grain-boundary Sn in fcc Rh, S11 (113)[1-10] symmetric tilt boundary (site of lowest segregation energy, one solute atom per 0.84 nm²) was studied in r2SCAN meta-GGA, where its minimum Sn-Rh distance from the solute equals 2.73 angstrom, its Bader charge of solute Sn equals 0.86 e and its tin solute atomic volume from Voronoi analysis equals 15.3 Å³.